DD-PBE0 run on interstitial oxygen in amorphous InGaZnO4, at a site where it rests at charge 0 as a peroxide ion, with O bonded to Ga at 1.95 Å, In at 2.29 Å, and O bonded to Ga at 1.90 Å, Zn at 1.97 Å (remark: a learned potential made the glass; not checked against measurements, and a related check on crystals missed; a single hole may be bound too weakly; one site in one model) finished: acceptor level (−/0) below Ec = 0.62 eV, double acceptor level (2−/−) below Ec = 1.89 eV, acceptor level (−/0) above Ev = 2.81 eV, double acceptor level (2−/−) above Ev = 1.54 eV